DFT results

With PBEsol, we obtain for NaAlSnTeSe3 (P1, triclinic) (remark: without LO-TO splitting) a highest zone-center phonon of 375 cm-1.
Calculations on K2NaTlI4 (P2/m) with r2SCAN (remark: without LO-TO splitting) yield a highest zone-center phonon of 130 cm-1.
With SevenNet-0 (machine-learned potential), we obtain for spinel MgV2O4 (Fd-3m, cubic) (remark: not the ground state; without LO-TO splitting) a highest zone-center phonon of 586 cm-1.
With PBEsol, we obtain for Ag4SiGeTe6 (Cm, monoclinic) (remark: without LO-TO splitting) a highest zone-center phonon of 345 cm-1.
Calculations on KHS (P21/m, monoclinic) with PET-MAD-S 1.6+D3(BJ) (machine-learned potential) (remark: without LO-TO splitting) yield a highest zone-center phonon of 2621 cm-1.
Calculations on alpha-TiPt with BEEF-vdW (remark: without LO-TO splitting) yield a highest zone-center phonon of 242 cm-1.
With PBEsol, we obtain for CdZnSe2 (P3m1, trigonal) (remark: without LO-TO splitting) a highest zone-center phonon of 231 cm-1.
Calculations on ScPt2Al3 (P6/mmm) with r2SCAN (remark: without LO-TO splitting) yield a highest zone-center phonon of 520 cm-1.
Calculations on MoIr (P4/mmm, tetragonal) with r2SCAN (remark: without LO-TO splitting) yield a highest zone-center phonon of 164 cm-1.
Calculations on Pb5S4Te (R-3m, rhombohedral) ((11-20) plane strained biaxially by -2%) with HSE06 (remark: without LO-TO splitting) yield a highest zone-center phonon of 239 cm-1.
Calculations on CrRh3 (Pm-3m, cubic) with PET-OMat-S (machine-learned potential) (remark: without LO-TO splitting) yield a highest zone-center phonon of 215 cm-1.
Calculations on Pt5Se6Te4 (P3m1, trigonal) (under 1.5 GPa pressure) with rVV10 (remark: without LO-TO splitting) yield a highest zone-center phonon of 191 cm-1.